DFT results

Compound & Space group & Case & Theory & Result \\
\hline
CrB-type ScSi & - & -1% uniaxial strain along [010] & r²SCAN & volume 18.0 Å³ per atom \\
CrB & Cmcm, no. 63 & +2.25% shear strain between [001] and [010] & HSE & lowest optical phonon at the zone centre (negative if imaginary) 281.1 cm⁻¹ \\
SnHf$_2$Se$_4$Te$_2$ & P3m1, no. 156 & - & rVV10+SOC & density of states within about 0.2 eV of the Fermi level 0.240 states/eV per atom \\
ZnMg$_3$O & Pm$\bar{3}$m, no. 221 & - & SevenNet-0 (machine-learned potential) & longitudinal speed of sound in a polycrystal 6.290 km/s; transverse speed of sound in a polycrystal 4.015 km/s; elastic Debye temperature 530.1 K \\
Y2BiO2 & I4/mmm & - & GGA-PBEsol & volume 19.7 Å³ per atom \\
TlCaO$_6$Br & P312, no. 149 & - & GGA-PBEsol & elastic constant C33 100.4 GPa; elastic constant C44 28.98 GPa; Poisson's ratio (Hill average) 0.326; longitudinal speed of sound in a polycrystal 4.829 km/s; transverse speed of sound in a polycrystal 2.453 km/s; elastic Debye temperature 344.6 K \\
Pt$_6$SiGe$_3$ & C2/m, no. 12 & - & r²SCAN & formation energy -0.49 eV per atom \\
CoTe & P63/mmc & - & LDA (VWN) & calculated band gap 0.00 eV \\